First-principles data

Ca26ZrC27Se9(11-20) in #187 by DFT-r2SCAN -> surface energy γ 0.9 J m-2
NaLiCa2Lu2Si2O8F4 in #43 by PBEsol, at the ground state's structure -> estimated EC − E_5d(Ce³⁺) 1.31 eV